DFT results

We ran DFT-r2SCAN on the (100) surface of Ti5PdSb2 in I4/mcm (10.4 Å film) and found that its density of states within about 0.2 eV of the Fermi level is 1.171 states/eV per atom.